Calculated properties

| Formula | System | Method | Remark | Result |
|---|---|---|---|---|
| a-InGaZnO (In:Ga:Zn = 1:3:6) | Ga atom (neighbours O at 1.79, 1.86, 1.88 and 1.88 Å; nearest metal Zn at 2.83 Å; 2.54 Å from the defect) at interstitial H (charge 0; as H on metal; nearest metals Ga at 1.8 Å, Ga at 2.5 Å, Zn at 2.7 Å, Zn at 3.1 Å and Zn at 3.3 Å) | LAK on r2SCAN geometries | a learned potential made the glass; this form is never the stable one in HSE06 | local s spin magnetization inside the PAW sphere -0.002 electrons; α minus β p-electron population in the atom's PAW sphere -0.004 electrons; on-site d spin population (PAW sphere) 0.001 electrons |
| amorphous oxide of In and Ga in the atomic ratio 1:5 | Ga atom (neighbours O at 1.83, 1.84, 1.88 and 1.94 Å; nearest metal Ga at 2.80 Å; 2.63 Å from the defect) at interstitial H (charge 0; as H on metal; nearest metals Ga at 2.1 Å, Ga at 2.1 Å, Ga at 2.6 Å, Ga at 3.0 Å and Ga at 3.1 Å) | DFT-r2SCAN | a learned potential made the glass; this form is never the stable one in HSE06 | local s spin magnetization inside the PAW sphere -0.002 electrons; α minus β p-electron population in the atom's PAW sphere -0.003 electrons; on-site d spin population (PAW sphere) -0.001 electrons |
| a-InGaZnO4 (low density, 5.24 g/cc) | In atom (neighbours O at 2.07, 2.08, 2.16 and 2.18 Å; nearest metal In at 3.15 Å; 1.9 Å from the defect) at an O vacancy (charge +1; the missing O was bonded to 2 In and 1 Ga; nearest metals In at 1.9 Å, In at 2.0 Å, Ga at 2.1 Å, Ga at 2.9 Å and In at 3.5 Å) | LAK on r2SCAN geometries | a learned potential made the glass; this form is never the stable one in HSE06 | local s spin magnetization inside the PAW sphere 0.034 electrons; α minus β p-electron population in the atom's PAW sphere 0.050 electrons; on-site d spin population (PAW sphere) 0.015 electrons |
| a-InGaZnO (In:Ga:Zn = 1:1:4) | Zn atom (neighbours O at 1.86, 1.90 and 2.01 Å; nearest metal Zn at 2.76 Å; 1.89 Å from the defect) at an O vacancy (charge +1; the missing O was bonded to 1 In and 3 Zn; nearest metals Zn at 1.7 Å, Zn at 1.7 Å, Zn at 1.9 Å, In at 2.4 Å and Ga at 3.6 Å) | HSE06 on r2SCAN geometries | a learned potential made the glass; this form is never the stable one in HSE06 | local s spin magnetization inside the PAW sphere 0.010 electrons; α minus β p-electron population in the atom's PAW sphere 0.029 electrons; on-site d spin population (PAW sphere) 0.026 electrons |
| amorphous oxide of In and Ga in the atomic ratio 1:1 | O atom (neighbours Ga at 1.91 Å (which has 5 O), In at 2.10 Å (4 O), In at 2.22 Å (6 O), In at 2.31 Å (6 O); 3.32 Å from the defect) at an O vacancy (charge +1; the missing O was bonded to 1 In and 2 Ga; nearest metals Ga at 1.7 Å, In at 1.9 Å, Ga at 2.6 Å, Ga at 3.3 Å and In at 3.4 Å) | LAK on r2SCAN geometries | a learned potential made the glass; this form is never the stable one in HSE06 | local s spin magnetization inside the PAW sphere 0.003 electrons; α minus β p-electron population in the atom's PAW sphere 0.053 electrons |
| amorphous oxide of Ga and Zn in the atomic ratio 1:1 | O atom (neighbours Ga at 1.84 Å (which has 4 O), Ga at 1.87 Å (4 O), Zn at 1.98 Å (3 O); 3.26 Å from the defect) at an O vacancy (charge +1; the missing O was bonded to 1 Ga and 2 Zn; nearest metals Zn at 1.6 Å, Zn at 2.0 Å, Ga at 2.8 Å, Ga at 3.2 Å and Ga at 3.4 Å) | DFT-r2SCAN | a learned potential made the glass; this form is never the stable one in HSE06 | local s spin magnetization inside the PAW sphere 0.005 electrons; α minus β p-electron population in the atom's PAW sphere 0.038 electrons |
| a-InGaZnO (In:Ga:Zn = 1:3:2) | O atom (neighbours Ga at 1.83 Å (which has 3 O), Ga at 1.86 Å (4 O), Zn at 1.94 Å (4 O); 3.04 Å from the defect) at an O vacancy (charge +1; the missing O was bonded to 3 Ga; nearest metals Ga at 1.9 Å, Ga at 1.9 Å, Ga at 2.1 Å, Ga at 3.5 Å and Ga at 3.6 Å) | HSE06 on r2SCAN geometries | a learned potential made the glass; this form is never the stable one in HSE06 | local s spin magnetization inside the PAW sphere 0.007 electrons; α minus β p-electron population in the atom's PAW sphere 0.049 electrons |
| a-InGaZnO (In:Ga:Zn = 3:2:1) | In atom (neighbours O at 2.08, 2.09, 2.13, 2.33 and 2.49 Å; nearest metal In at 3.18 Å; 2.14 Å from the defect) with the most spin in its sphere at an O vacancy (charge +1; the missing O was bonded to 3 In; nearest metals In at 2.1 Å, In at 2.4 Å, In at 3.2 Å, In at 3.3 Å and Ga at 3.5 Å) | HSE06 on r2SCAN geometries | a learned potential made the glass; it may ionize in a larger cell; this form is never the stable one in HSE06 | local s spin magnetization inside the PAW sphere 0.086 electrons; α minus β p-electron population in the atom's PAW sphere 0.041 electrons; on-site d spin population (PAW sphere) 0.003 electrons |
| amorphous In-Ga-Zn oxide (In:Ga:Zn = 1:2:1) | O atom (neighbours Ga at 1.86 Å (which has 4 O), Zn at 1.95 Å (3 O), In at 2.10 Å (5 O); 2.91 Å from the defect) at an O vacancy (charge +1; the missing O was bonded to 2 Ga and 1 Zn; nearest metals Ga at 1.9 Å, Zn at 1.9 Å, Ga at 1.9 Å, Ga at 3.1 Å and Ga at 3.3 Å) | HSE06 on r2SCAN geometries | a learned potential made the glass; the structure isn't a minimum in HSE06; this form is never the stable one in HSE06 | local s spin magnetization inside the PAW sphere 0.003 electrons; α minus β p-electron population in the atom's PAW sphere 0.029 electrons |
| amorphous oxide of In and Zn in the atomic ratio 1:3 | O atom (neighbours Zn at 2.01 Å (which has 4 O), Zn at 2.03 Å (4 O), In at 2.20 Å (5 O), In at 2.32 Å (6 O); 3.14 Å from the defect) at an O vacancy (charge +1; the missing O was bonded to 4 Zn; nearest metals Zn at 1.9 Å, Zn at 2.1 Å, Zn at 2.3 Å, Zn at 2.4 Å and Zn at 3.4 Å) | DFT-r2SCAN | a learned potential made the glass; the structure isn't a minimum in HSE06; it may ionize in a larger cell; this form is never the stable one in HSE06 | local s spin magnetization inside the PAW sphere 0.004 electrons; α minus β p-electron population in the atom's PAW sphere 0.028 electrons |
| amorphous oxide of Ga and Zn in the atomic ratio 5:1 | Ga atom (neighbours O at 1.82, 1.87, 1.92 and 1.98 Å; nearest metal Ga at 2.84 Å; 1.67 Å from the defect) at an O vacancy (charge +1; the missing O was bonded to 3 Ga; nearest metals Ga at 1.7 Å, Ga at 1.7 Å, Ga at 1.9 Å, Ga at 3.2 Å and Zn at 3.3 Å) | LAK on r2SCAN geometries | a learned potential made the glass; this form is never the stable one in HSE06 | local s spin magnetization inside the PAW sphere 0.029 electrons; α minus β p-electron population in the atom's PAW sphere 0.029 electrons; on-site d spin population (PAW sphere) 0.012 electrons |
| a-InGaZnO (In:Ga:Zn = 2:3:1) | In atom (neighbours O at 2.07, 2.07, 2.16, 2.19 and 2.26 Å; nearest metal Ga at 3.02 Å; 2.3 Å from the defect) at an O vacancy (charge +1; the missing O was bonded to 1 In and 2 Ga; nearest metals Ga at 1.8 Å, In at 2.3 Å, Ga at 2.6 Å, Ga at 3.4 Å and Ga at 3.8 Å) | DFT-r2SCAN | a learned potential made the glass; this form is never the stable one in HSE06 | local s spin magnetization inside the PAW sphere 0.012 electrons; α minus β p-electron population in the atom's PAW sphere 0.008 electrons; on-site d spin population (PAW sphere) 0.003 electrons |
| amorphous oxide of Ga and Zn in the atomic ratio 1:2 | Zn atom (neighbours O at 1.94, 1.96 and 1.97 Å; nearest metal Zn at 2.67 Å; 1.73 Å from the defect) at an O vacancy (charge +1; the missing O was bonded to 4 Zn; nearest metals Zn at 1.7 Å, Zn at 1.7 Å, Zn at 2.2 Å, Zn at 3.2 Å and Zn at 3.3 Å) | LAK on r2SCAN geometries | a learned potential made the glass; the structure isn't a minimum in HSE06; this form is never the stable one in HSE06 | local s spin magnetization inside the PAW sphere 0.056 electrons; α minus β p-electron population in the atom's PAW sphere 0.062 electrons; on-site d spin population (PAW sphere) 0.009 electrons |
| a-InGaZnO (In:Ga:Zn = 4:1:1) | O atom (neighbours In at 2.11 Å (which has 4 O), In at 2.14 Å (5 O), In at 2.29 Å (6 O), In at 2.37 Å (6 O); 2.54 Å from the defect) at an O vacancy (charge +1; the missing O was bonded to 4 In; nearest metals In at 2.2 Å, In at 2.3 Å, In at 2.5 Å, In at 2.7 Å and Ga at 3.3 Å) | DFT-r2SCAN | a learned potential made the glass; it may ionize in a larger cell; this form is never the stable one in HSE06 | local s spin magnetization inside the PAW sphere 0.007 electrons; α minus β p-electron population in the atom's PAW sphere 0.046 electrons |
| a-InGaZnO (In:Ga:Zn = 5:1:6) | O atom (neighbours Zn at 1.95 Å (which has 4 O), Zn at 1.98 Å (4 O), Zn at 2.04 Å (5 O), In at 2.21 Å (4 O); 3.39 Å from the defect) at an O vacancy (charge +1; the missing O was bonded to 1 In, 1 Ga and 2 Zn; nearest metals Ga at 1.9 Å, In at 2.0 Å, Zn at 2.0 Å, Zn at 2.8 Å and Zn at 2.9 Å) | HSE06 on r2SCAN geometries | a learned potential made the glass; it may ionize in a larger cell; this form is never the stable one in HSE06 | local s spin magnetization inside the PAW sphere 0.005 electrons; α minus β p-electron population in the atom's PAW sphere 0.044 electrons |
| amorphous In-Ga oxide (In:Ga = 1:2) | O atom (neighbours Ga at 1.92 Å (which has 5 O), In at 2.12 Å (6 O), In at 2.12 Å (4 O); 4.43 Å from the defect) at an O vacancy holding one H (charge 0; as H on metal; the missing O was bonded to 1 In and 2 Ga; nearest metals Ga at 1.6 Å, Ga at 1.7 Å, In at 2.9 Å, Ga at 3.1 Å and Ga at 3.2 Å) | HSE06 on r2SCAN geometries | a learned potential made the glass; this form is never the stable one in HSE06 | local s spin magnetization inside the PAW sphere 0.006 electrons; α minus β p-electron population in the atom's PAW sphere 0.055 electrons |
| amorphous In-Ga-Zn oxide (In:Ga:Zn = 2:1:3) | In atom (neighbours O at 2.09, 2.20, 2.24, 2.27 and 2.31 Å; nearest metal Zn at 2.96 Å; 1.83 Å from the defect) at an O vacancy holding one H (charge 0; as H on metal; the missing O was bonded to 2 In, 1 Ga and 1 Zn; nearest metals In at 1.7 Å, In at 1.8 Å, Ga at 2.5 Å, Zn at 2.6 Å and Zn at 3.2 Å) | LAK on r2SCAN geometries | a learned potential made the glass; this form is never the stable one in HSE06 | local s spin magnetization inside the PAW sphere 0.051 electrons; α minus β p-electron population in the atom's PAW sphere 0.054 electrons; on-site d spin population (PAW sphere) 0.015 electrons |
| In2O3 in the amorphous phase | In atom (neighbours O at 2.08, 2.08, 2.21 and 2.37 Å; nearest metal In at 3.06 Å; 2.01 Å from the defect) with the most spin in its sphere at an O vacancy (charge +1; the missing O was bonded to 4 In; nearest metals In at 2.0 Å, In at 2.3 Å, In at 2.4 Å, In at 2.8 Å and In at 4.0 Å) | LAK on r2SCAN geometries | a learned potential made the glass; it may ionize in a larger cell; this form is never the stable one in HSE06 | local s spin magnetization inside the PAW sphere 0.118 electrons; α minus β p-electron population in the atom's PAW sphere 0.076 electrons; on-site d spin population (PAW sphere) -0.001 electrons |
| a-InGaZnO (In:Ga:Zn = 10:1:1) | In atom (neighbours O at 2.04, 2.05, 2.09 and 2.24 Å; nearest metal Zn at 2.98 Å; 2.43 Å from the defect) at an O vacancy (charge +1; the missing O was bonded to 4 In; nearest metals In at 2.2 Å, In at 2.3 Å, In at 2.4 Å and In at 2.7 Å) | LAK on r2SCAN geometries | a learned potential made the glass; it may ionize in a larger cell; this form is never the stable one in HSE06 | local s spin magnetization inside the PAW sphere 0.006 electrons; α minus β p-electron population in the atom's PAW sphere -0.002 electrons; on-site d spin population (PAW sphere) 0.000 electrons |
| amorphous In-Zn oxide (In:Zn = 1:2) | Zn atom (neighbours O at 1.90, 1.91 and 2.06 Å; nearest metal Zn at 2.86 Å; 1.9 Å from the defect) at an O vacancy (charge +1; the missing O was bonded to 1 In and 2 Zn; nearest metals Zn at 1.9 Å, In at 2.0 Å, Zn at 2.9 Å, Zn at 3.3 Å and Zn at 3.4 Å) | DFT-r2SCAN | a learned potential made the glass; it may ionize in a larger cell; this form is never the stable one in HSE06 | local s spin magnetization inside the PAW sphere 0.023 electrons; α minus β p-electron population in the atom's PAW sphere 0.028 electrons; on-site d spin population (PAW sphere) 0.013 electrons |
| Ga2O3 in the amorphous phase | H atom (neighbours Ga at 1.58 Å (which has 3 O); nearest O at 2.54 and 2.59 Å) at an O vacancy holding two H (charge +1; as one H on metal and a hydroxyl; the missing O was bonded to 3 Ga; nearest metals Ga at 2.0 Å, Ga at 2.2 Å, Ga at 2.6 Å, Ga at 2.7 Å and Ga at 2.9 Å) | HSE06 on r2SCAN geometries | a learned potential made the glass; this form is never the stable one in HSE06 | local s spin magnetization inside the PAW sphere 0.005 electrons |
| a-InGaZnO (In:Ga:Zn = 2:1:1) | In atom (neighbours O at 2.04, 2.11, 2.13 and 2.13 Å; H at 1.86 Å; nearest metal In at 3.27 Å; 1.86 Å from the defect) at interstitial H (charge 0; as H on metal; nearest metals In at 1.9 Å, Ga at 2.5 Å, In at 3.0 Å, Zn at 3.2 Å and In at 3.3 Å) | HSE06 on r2SCAN geometries | a learned potential made the glass; the structure isn't a minimum in HSE06; this form is never the stable one in HSE06 | local s spin magnetization inside the PAW sphere -0.025 electrons; α minus β p-electron population in the atom's PAW sphere 0.002 electrons; on-site d spin population (PAW sphere) 0.043 electrons |
| a-InGaZnO (In:Ga:Zn = 2:1:2) | O atom (neighbours Ga at 1.85 Å (which has 3 O), Ga at 1.88 Å (5 O), Zn at 2.11 Å (4 O), Zn at 2.14 Å (5 O); 3.43 Å from the defect) at an O vacancy (charge +1; the missing O was bonded to 1 In, 1 Ga and 1 Zn; nearest metals Ga at 1.9 Å, Zn at 2.1 Å, Zn at 2.6 Å, In at 3.0 Å and Ga at 3.7 Å) | DFT-r2SCAN | a learned potential made the glass; this form is never the stable one in HSE06 | local s spin magnetization inside the PAW sphere 0.004 electrons; α minus β p-electron population in the atom's PAW sphere 0.054 electrons |
| amorphous oxide of In and Zn in the atomic ratio 1:1 | In atom (neighbours O at 2.06, 2.09, 2.11, 2.11 and 2.29 Å; nearest metal Zn at 3.10 Å; 2.42 Å from the defect) at an O vacancy (charge +1; the missing O was bonded to 3 In; nearest metals In at 2.2 Å, In at 2.2 Å, In at 2.4 Å, Zn at 3.2 Å and Zn at 3.4 Å) | HSE06 on r2SCAN geometries | a learned potential made the glass; it may ionize in a larger cell; this form is never the stable one in HSE06 | local s spin magnetization inside the PAW sphere 0.006 electrons; α minus β p-electron population in the atom's PAW sphere 0.003 electrons; on-site d spin population (PAW sphere) 0.002 electrons |